Computed values

When AsBe3P (Pmm2, no. 25) is calculated with PBE, the atomic volume is 13.9 Å³/atom.
When the titanium(IV) oxide(001) surface (Pnma, no. 62) (slab thickness = 18.1 Å) is calculated with PBEsol+U, the calculated lowest direct bandgap is 3.088 eV. Experiment gives bulk TiO2 (anatase, I41/amd) a smallest direct gap of 3.5 eV.
When a neutral Si vacancy in C4Si (R-3m) (70-atom cell, C-rich) is calculated with PET-OMat-S (machine-learned potential), the formation enthalpy is 5.69 eV.
When the nickel disilicide(111) surface (Fm-3m, no. 225) (slab thickness = 15.6 Å) is calculated with LDA (remark: doubtful: it includes the strain energy of another functional's geometry), the surface energy γ is 1.30 J/m2.
We ran PBEsol on HfTiN2 (P4/mmm) and found that its average DOS within approximately ±0.2 eV of the Fermi level is 0.403 states/eV per atom and its average electron speed at the Fermi level is 7.454 10⁵ m/s.
We ran HSE06 on the BaBrCuO2Sr(11-20) surface (R3m, no. 160) (slab thickness = 4.1 Å) and found that its calculated lowest direct bandgap is 2.875 eV.
We ran PBEsol on an As-on-Si substitution (AsSi) in GeSiW (Cmcm, no. 63) (on 1 of 12 sublattice sites) and found that its average DOS within approximately ±0.4 eV of the Fermi level is 0.221 states/eV per atom.
We ran r2SCAN on the ordered Sc0.75Al0.25N(010) surface (C2/m, no. 12) (slab thickness = 6.2 Å) and found that its surface energy γ is 2.63 J/m2.